Crystal, Case, Method, Remark, "Impurity segregation energy at its preferred segregation site, relative to its preferred site in bulk molybdenum (negative if bound) [eV]"
O at the Σ3 (111)[1-10] STGB of Mo (bcc), 1.45 at/nm² of solute, RPBE, the same calculation in r2SCAN missed its lab check, -2.37